With HSE06, we obtain for magnesium at the gallium position next to zinc at the gallium position in wurtzite GaN (charge 0, spin 1, about Cs symmetry, nucleus: Ga with 4 N at 1.93 to 1.95 Å, 3.76 Å from the atom with the most spin, mean of 2 alike) (remark: probably depends on the cell's size) a CQ(⁶⁹Ga) of -5.28 MHz, an asymmetry parameter η of 0.65, a spin density integrated over the atom's Voronoi cell of -0.003 electrons, a site-projected net spin of s character (PAW sphere) of -0.003 electrons, a l = 1 component of the spin population in the atom's PAW sphere of -0.002 electrons and a d-projected spin magnetization within the atom's PAW sphere of 0.005 electrons.

With HSE06, we obtain for germanium at the gallium position next to an oxygen interstitial in monoclinic Ga2O3 (charge 0, spin 1/2, on the Ga site with 4 O at a mean 1.84 Å, about C1 symmetry, nucleus: Ga with 5 O at 1.86 to 1.99 Å, 1.99 Å from the atom with the most spin) (remark: this charge is never the stable one) a CQ(⁶⁹Ga) of 30.6 MHz, an asymmetry parameter η of 0.18, a spin density integrated over the atom's Voronoi cell of -0.001 electrons, a site-projected net spin of s character (PAW sphere) of -0.003 electrons, a l = 1 component of the spin population in the atom's PAW sphere of -0.003 electrons and a d-projected spin magnetization within the atom's PAW sphere of 0.003 electrons.

Calculations on gallium at the zirconium position next to a vacant oxygen site in m-ZrO2 (charge -2, spin 1/2, on the O site with 3 Zr at a mean 2.09 Å, about C1 symmetry, nucleus: Ga with 2 O at 1.93 to 2.14 Å, part of the defect, 2.99 Å from the atom with the most spin) with PBEsol on HSE06 geometries yield a CQ(⁶⁹Ga) of -45.6 MHz and a spin density integrated over the atom's Voronoi cell of 0.059 electrons.

With HSE06, we obtain for gallium at the aluminum position next to a vacant oxygen site in α-Al2O3 (space group R-3c) (charge -1, spin 1/2, about C1 symmetry, nucleus: Ga with 3 O at 1.99 to 2.21 Å, part of the defect and with the most spin) a CQ(⁶⁹Ga) of 59.9 MHz, an asymmetry parameter η of 0.43, a spin density integrated over the atom's Voronoi cell of 0.295 electrons, a site-projected net spin of s character (PAW sphere) of 0.034 electrons, a l = 1 component of the spin population in the atom's PAW sphere of 0.178 electrons and a d-projected spin magnetization within the atom's PAW sphere of 0.022 electrons.

With PBEsol on HSE06 geometries, we obtain for nitrogen at the oxygen position next to a vacant indium site in indium gallium zinc oxide (InGaZnO4) (space group P2/m) (Ga and Zn ordered in rows, charge +1, spin 1/2, on the In site with 6 O at a mean 2.19 Å and the O site with 1 Ga and 3 In at a mean 2.15 Å, about C1 symmetry, nucleus: Ga with 5 O at 1.86 to 2.11 Å, 2.95 Å from the atom with the most spin) a CQ(⁶⁹Ga) of 25.6 MHz and a spin density integrated over the atom's Voronoi cell of 0.004 electrons.

Calculations on Ga on Si's site next to O on C's site in 4H-SiC (space group P63mc) (4H polytype, charge 0, spin 1/2, on the hexagonal site of Si and the quasi-cubic site of C, about C1 symmetry, nucleus: Ga with 3 C at 1.96 Å and 1 O at 2.15 Å, part of the defect, 3.37 Å from the atom with the most spin) with r2SCAN on HSE06 geometries yield a CQ(⁶⁹Ga) of 84.1 MHz and a spin density integrated over the atom's Voronoi cell of 0.034 electrons.